Calculated properties

When Hg2GeTe4 (space group I-4) is calculated with r2SCAN+rVV10, the formation energy from the elements is -0.13 eV/atom.

When Zn7ReO8(O2)4 (space group P1) is calculated with r2SCAN meta-GGA, the formation energy from the elements is -1.03 eV/atom.

We ran r2SCAN meta-GGA on beryllium (space group P6_3/mmc) and found that its formation energy from the elements is 0.00 eV/atom.

When Ba12Sr4PbTi15O48 (space group R3m) is calculated with r2SCANh, the formation energy from the elements is -3.34 eV/atom.

When osmium dioxide (space group P4_2/mnm) is calculated with r2SCAN meta-GGA, the formation energy from the elements is -1.05 eV/atom. Measurements on OsO2 (P42/mnm) find a formation enthalpy of -70.4 kcal/mol, or -1.02 eV/atom (298 K).

When Ca2TiWO6 (space group P2_1/c) is calculated with r2SCAN+U, the formation energy from the elements is -3.03 eV/atom.

When Hg15Cd16CoO16Se16 (space group P1) is calculated with r2SCAN meta-GGA, the formation energy from the elements is -0.64 eV/atom.

When GeTe3 (space group Pmm2) is calculated with r2SCAN+rVV10, the formation energy from the elements is 0.06 eV/atom.

We ran r2SCAN meta-GGA on SrCoAl4 (space group Pmma) and found that its formation energy from the elements is -0.36 eV/atom.

We ran r2SCAN meta-GGA on Hf16Ta32N16F (space group Pm) (spin-restricted) and found that its formation energy from the elements is -0.95 eV/atom.

When Ni8Si (space group I4/mmm) is calculated with DFT (PBEsol), the formation energy from the elements is -0.22 eV/atom.

When Sc3ZrGe3 (space group R3c) is calculated with r2SCAN meta-GGA, the formation energy from the elements is -0.88 eV/atom.